LAK gives orthorhombic VW$_{2}$Si$_{2}$Ge [Cmmm] a density of states within about 0.2 eV of the Fermi level of 0.617 states/eV per atom. DFT (LDA) gives tetragonal zirconium aluminum carbide (ZrAlC$_{2}$) [P4/mmm] a density of states within about 0.2 eV of the Fermi level of 0.596 states/eV per atom and a mean Fermi velocity of 4.425 10⁵ m/s. HSE06+D3(BJ) gives monoclinic vanadium molybdenum telluride (V$_{2}$MoTe$_{6}$) [C2/m] (uniaxial [010] strain of -0.75%) (remark: doubtful) a density of states within about 0.2 eV of the Fermi level of 0.235 states/eV per atom. LDA (VWN) predicts that tetragonal Sr-La-Zn compound SrLa$_{3}$Zn$_{2}$ [P4/mmm] has a density of states within about 0.2 eV of the Fermi level of 1.315 states/eV per atom. DFT (LDA) predicts that tetragonal Ti-Pd-Au compound TiPdAu [I4mm] has a density of states within about 0.2 eV of the Fermi level of 0.536 states/eV per atom and a mean Fermi velocity of 3.541 10⁵ m/s. DFT (LDA) predicts that tetragonal hafnium germanide (Hf$_{2}$Ge) [I4/mcm] (shear strain of +4.5% between the [001] and [110] directions) has a density of states within about 0.2 eV of the Fermi level of 0.406 states/eV per atom. r2SCAN+SOC predicts that tetragonal Sr-Mg-Cu compound Sr$_{2}$MgCu [P4mm] has a density of states within about 0.2 eV of the Fermi level of 0.532 states/eV per atom and a mean Fermi velocity of 5.056 10⁵ m/s. PBEsol+SOC predicts that cubic Ni-In compound Ni$_{2}$In [Fd$\bar{3}$m] has a density of states within about 0.2 eV of the Fermi level of 1.301 states/eV per atom.